DFT results

| Formula | Symmetry | Method | Result |
|---|---|---|---|
| InNb3(PO4)6 | No. 146 | DFT-r2SCAN | n(In 5s) per atom summed over filled states 0.5; mean energy of the filled indium 5s states measured from the valence band edge -6.49 eV; n(In 5p) per atom summed over filled states 0.7; mean energy of the filled indium 5p states measured from the valence band edge -4.52 eV; n(Nb 4d) per atom summed over filled states 2.5; mean energy of the filled niobium 4d states measured from the valence band edge -4.53 eV |
| Rb2AgCuCl4 | Fddd | r²SCAN+rVV10 | n(Rb 4p) per atom summed over filled states 6.0; mean energy of the filled rubidium 4p states measured from the valence band edge -10.94 eV; n(Ag 4d) per atom summed over filled states 9.9; mean energy of the filled silver 4d states measured from the valence band edge -3.24 eV; n(Cu 3d) per atom summed over filled states 9.9; mean energy of the filled copper 3d states measured from the valence band edge -0.55 eV |